Calculated properties

Within r²SCAN on r²SCAN+rVV10 geometries, intact adsorbed HfCp(NMe2)3 on Ru(0001)-p(2×2)-O (θ = 1/4, hcp sites) (surface coverage 0.99 nm⁻²) is found to have a post-adsorption work function φ of 3.74 eV.

Within r²SCAN on r²SCAN+rVV10 geometries, the adsorbed product of the step RuO4 → RuO3* + O* on pristine Pt(111) (surface coverage 0.94 nm⁻²) (remark: the program warned about the relaxation's electronic state; the product may have lower forms) is found to have a post-adsorption work function φ of 6.02 eV.

Intact adsorbed SiF4 on bare TiN(100) (coverage 0.86 per nm²) was studied in r²SCAN on r²SCAN+rVV10 geometries, where its post-adsorption work function φ equals 3.31 eV.

Intact adsorbed MoOCl4 on bare NiSi(010), in the setting Pnma, whose b is the shortest axis (coverage 0.89 per nm²) was studied in r²SCAN on r²SCAN+rVV10 geometries (remark: the thin slab distorts; the surface is metastable, as it has a lower form; at best metastable, as a reacted form is lower), where its post-adsorption work function φ equals 5.53 eV.

Reacted SiH3 (split into Si (on Ir and O), OH (with O from the slab, with no bond to the surface) and 2 × H (on Ir)) on Ir(111), with a quarter layer of O in fcc hollows (2×2) (coverage 0.98 per nm²) was studied in r²SCAN on r²SCAN+rVV10 geometries (remark: other products may be lower), where its post-adsorption work function φ equals 5.03 eV.

Intact adsorbed PhSH on pristine Cu(111) (surface coverage 1.14 nm⁻²) was studied in r²SCAN on r²SCAN+rVV10 geometries, where its post-adsorption work function φ equals 3.83 eV.

Intact adsorbed Hf(NEtMe)4 on clean CoSi2(111) surface with Si–Co–Si trilayer termination (surface coverage 0.91 nm⁻²) was studied in r²SCAN on r²SCAN+rVV10 geometries, where its post-adsorption work function φ equals 3.23 eV.

Within r²SCAN on r²SCAN+rVV10 geometries, reacted GeH4 (split into GeH3 (on Si and Ti) and H (on Si and Ti)) on bare C54-TiSi2(001) (coverage 0.64 per nm²) (remark: the thin slab distorts; the surface is metastable, as it has a lower form; other products may be lower) is found to have a post-adsorption work function φ of 3.86 eV.